DFT results

We ran r²SCAN+rVV10 on Cs₂NaLiTe₂ (P4̄m2) and found that its average volume per atom is 37.3 Å^3/atom.
When Ag₄MnSe₄ (I4̄2m) is calculated with r2SCAN, the DOS(E_F) is 0.21 per eV per atom.
When CaSc₂Ga₆ (Immm) is calculated with r2SCAN, the absorptive part of the interband relative permittivity at 3 eV is 19 and the absorptive part of the interband relative permittivity at 5 eV is 8.3.
When Na₂(NH₃)₃BC₃N₃ (Cmc2₁) is calculated with r²SCAN+rVV10, the bulk modulus −V(∂P/∂V) is 15.3 GPa.